Simulation summary

A (40-1) slab of monoclinic Sn₂Cu₂Sr in C2/m was studied in RPBE (remark: relaxed again to a volume 9% larger than its try's), where its adsorption energy of H by RPBE equals 0.23 eV, its adsorption energy of S by RPBE equals -1.24 eV and its adsorption energy of H less that of S by RPBE equals 1.47 eV.
A (100) slab of tetragonal CoFe₃ in P4/mmm was studied in RPBE, where its adsorption energy of H by RPBE equals -0.54 eV.
Within RPBE, a (110) slab of tetragonal MgAg₂GeS₄ in I-4 is found to have an adsorption energy of H by RPBE of 0.59 eV.
Within RPBE, the (100) surface of HfTe2 in Fd-3m is found to have an adsorption energy of H by RPBE of 0.44 eV.
A (100) slab of monoclinic CdAg₂SiTe₂S₂ in C2 was studied in RPBE (remark: relaxed again to a volume 10% larger than its try's), where its adsorption energy of H by RPBE equals 0.85 eV.
A (102) slab of orthorhombic Ru₂CoMn₃As₃ in Amm2 was studied in RPBE, where its adsorption energy of H by RPBE equals -0.53 eV, its adsorption energy of CO by RPBE equals -1.343 eV and its adsorption energy of H less that of CO by RPBE equals 0.81 eV.
The (001) surface of Cu2CdSnTe2S2 in Fmm2 was studied in RPBE (remark: relaxed again to a volume 9% larger than its try's), where its adsorption energy of H by RPBE equals 0.46 eV.
Within RPBE, a (0001) slab of rhombohedral AlZr₆N in R-3 (slab: large) is found to have an adsorption energy of H by RPBE of -0.983 eV.
Within RPBE, a (001) slab of orthorhombic Cr₅Si in Cmmm is found to have an adsorption energy of H by RPBE of -0.75 eV, an adsorption energy of OH by RPBE of -1.315 eV and an adsorption energy of H less that of OH by RPBE of 0.56 eV.
A (0001) slab of hexagonal Hf₄InN₃ in P6₃/mmc was studied in RPBE, where its adsorption energy of H by RPBE equals -1.16 eV.
A (100) slab of orthorhombic AlCuTi in Amm2 was studied in RPBE, where its adsorption energy of H by RPBE equals -0.49 eV, its adsorption energy of S by RPBE equals -2.53 eV and its adsorption energy of H less that of S by RPBE equals 2.03 eV.
Within RPBE, a (101) slab of orthorhombic AlPd₂Pr in Pnma is found to have an adsorption energy of H by RPBE of -0.36 eV.